{"compound": "Al3As2GaN2", "space_group": "Amm2, no. 38", "method": "HISS", "density of states within about 0.4 eV of the Fermi energy [states/eV per atom]": 0.079}
{"compound": "BCl2O3RbZn2", "space_group": "R32, no. 155", "method": "r2SCAN+D4", "formation energy per atom [eV atom⁻¹]": -2.06}
{"compound": "InPd3", "space_group": "Immm, no. 71", "method": "DFT-HSE06", "calculated energy gap [eV]": 0.00}
{"compound": "C4Mo2SiV", "space_group": "P3m1, no. 156", "method": "DFT-PBEsol", "bulk modulus B0 [GPa]": 212}
{"compound": "Heusler Co2MnSi", "space_group": "Fm-3m, no. 225", "system": "biaxially strained by +0.5% in the (001) plane", "method": "PBEsol+DMFT", "maximum long-time d-shell magnetic moment in the paramagnetic phase [Bohr magnetons]": 3.302, "largest unscreened (instantaneous) d-shell local moment [Bohr magnetons]": 3.503}
{"compound": "MgPd2Pt", "space_group": "P4/mmm, no. 123", "system": "ε_biax = +2% in the (001) plane, all other strains zero", "method": "DFT-r2SCAN", "remark": "without LO-TO splitting", "top zone-centre optical mode [cm-1]": 240}
{"compound": "CsH2N", "space_group": "Cm, no. 8", "method": "DFT (LDA)", "minimum optical phonon frequency ω_min at the Γ point (imaginary modes negative) [cm-1]": 71.11}
{"compound": "Ba3Mg2P4Sr", "space_group": "Cm, no. 8", "method": "DFT-r2SCAN", "formation energy per atom [eV atom⁻¹]": -1.22}
{"compound": "β-SiZr", "space_group": "Cmcm, no. 63", "system": "biaxially strained by +1% in the (010) plane", "method": "DFT-HSE06", "remark": "without LO-TO splitting", "top zone-centre optical mode [cm-1]": 387}
{"compound": "GaGeRhRu", "space_group": "F-43m, no. 216", "system": "cell parameters taken from RuCoGaGe", "method": "HSE12s", "calculated energy gap [eV]": 0.00}
{"compound": "Ga2MgS2SeTe", "space_group": "P1, no. 1", "method": "SevenNet-0 (machine-learned potential)", "formation energy per atom [eV atom⁻¹]": -0.78}
{"compound": "BaIn2Te2Se2", "space_group": "C2", "method": "DFT-HSE06", "formation energy per atom [eV atom⁻¹]": -1.05}
{"compound": "CaGaH5", "space_group": "P21, no. 4", "method": "DFT-PBEsol", "mean Ca-site bond distance (CN = 11) [Å]": 2.441}
{"compound": "Al2B6Zn", "space_group": "P6/mmm, no. 191", "method": "DFT-PBEsol", "density of states within about 0.2 eV of the Fermi energy [states/eV per atom]": 0.104}
{"compound": "Au3Cu", "space_group": "Pm-3m, no. 221", "system": "ε_biax = +2% in the (110) plane, all other strains zero", "method": "PET-MAD-S 1.6 (machine-learned potential)", "energy difference ΔE with respect to the unstrained lattice [meV/atom]": 9.889, "mean biaxial stress (tension positive) [GPa]": 4.725}
{"compound": "AgAuCl4", "space_group": "C2/c, no. 15", "system": "ε_biax = +2% in the (001) plane, all other strains zero", "method": "HSE06+D3(BJ)", "remark": "without LO-TO splitting", "top zone-centre optical mode [cm-1]": 362}
{"compound": "In4IrPtSr2", "space_group": "Amm2, no. 38", "system": "cell parameters taken from Sr2CoIrIn4", "method": "DFT-PBEsol", "minimum optical phonon frequency ω_min at the Γ point (imaginary modes negative) [cm-1]": 71.41}
{"compound": "VFe4", "space_group": "I4/mmm", "method": "SCAN", "remark": "doubtful", "magnetization M [μ_B/atom]": 1.63}
{"compound": "Ge3O8Si", "space_group": "Pmmm, no. 47", "method": "DFT-PBEsol", "Debye temperature from elastic constants [K]": 806.9}
{"compound": "MgCo", "space_group": "P4/mmm", "method": "r2SCAN+SOC", "density of states within about 0.2 eV of the Fermi energy [states/eV per atom]": 0.359, "largest on-site spin moment [Bohr magnetons]": 1.454, "maximum absolute site-resolved orbital moment m_orb [Bohr magnetons]": 0.060}
{"compound": "famatinite-type AsCu3Se4", "system": "under uniaxial strain of +1.6% in the [001] direction, other dimensions fixed", "method": "PET-OMAD-S (machine-learned potential)", "energy difference ΔE with respect to the unstrained lattice [meV/atom]": 1.431, "uniaxial stress (tension positive) [GPa]": 1.358}
{"compound": "GeSi4Sn3", "space_group": "P1, no. 1", "method": "HSEsol", "cell volume per atom [Å3/atom]": 24.7}
{"compound": "S3TeZn4", "space_group": "R3m, no. 160", "system": "-1.5% [0001] uniaxial strain", "method": "DFT-r2SCAN", "minimum optical phonon frequency ω_min at the Γ point (imaginary modes negative) [cm-1]": 41.38}
{"compound": "AuPt", "space_group": "Pmmn, no. 59", "method": "MS2", "cell volume per atom [Å3/atom]": 15.8}